Calculated properties

At the TASK on r2SCAN geometries level, orthorhombic Pmc2₁ MgZnO2 with Sn at 1.3×10²¹ cm⁻³ on 6.25% of Zn sites (chemically ordered alloy, periodic neutral impurities, r2SCAN lattice of the undoped host, spin-orbit coupling neglected) (remark: not checked against measurements) shows a doping shift ΔE_v of the lowest-energy component of the split VB edge of -0.263 eV, a spectral weight of the lowest VBM-derived level of 8 %, a ΔE on doping of the 2nd-lowest split VBM level of 0.017 eV and a SW of the 2nd-lowest VBM sublevel of 77 %.
At the TASK on r2SCAN geometries level, cubic BN (F-43m) doped with Ge on 1.56% of the N sites (1.3×10²¹ cm⁻³) (periodic doping, neutral charge state, lattice vectors held at pristine r2SCAN values, 3m symmetry at the dopant, SOC off) (remark: not checked against measurements; another form is close in energy, and other methods may prefer it) shows a shift of the lowest majority-spin VBM-derived level upon doping of -0.186 eV, a spectral wt. (lowest VB-edge sublevel, maj. spin) of 84 %, a doping-induced valence-band-edge shift ΔE_v for the second-lowest split component (majority spin) of 1.866 eV and a spectral weight of the second-lowest VBM-derived level (majority spin) of 8 %.
According to r2SCAN meta-GGA, I-doped InGaZnO4 (R3m, 2.78% of O sites substituted, 1.4×10²¹ cm⁻³) (Ga and Zn in different layers, q = 0 dopant with periodic images, nearest neighbors 1 Ga and 3 Zn, r2SCAN lattice of the undoped host, no SOC) (remark: not checked against measurements; the valence band edge is ill-defined) has a doping shift ΔE_v of the lowest-energy component of the split VB edge of -0.316 eV, a spectral weight of the lowest VBM-derived level of 32 %, a ΔE on doping of the 2nd-lowest split VBM level of 0.025 eV and a SW of the 2nd-lowest VBM sublevel of 44 %.
According to LAK on r2SCAN geometries, Mo_Zn-doped Zn2SnO4 (P4122) at 12.5% site fraction, 3.1×10²¹ Mo/cm³ (periodically repeated neutral dopants, site with 6 O neighbors, r2SCAN lattice constants of the pristine host, no SOC) (remark: not checked against measurements; the valence band edge is ill-defined) has a shift of the lowest majority-spin VBM-derived level upon doping of -0.200 eV, a spectral wt. (lowest VB-edge sublevel, maj. spin) of 23 %, a doping-induced valence-band-edge shift ΔE_v for the second-lowest split component (majority spin) of -0.148 eV, a spectral weight of the second-lowest VBM-derived level (majority spin) of 23 %, a doping-induced shift of the third-lowest split valence-band-edge level (majority spin) of 0.032 eV and a majority-spin spectral weight of the third-lowest split valence-band-edge level of 25 %.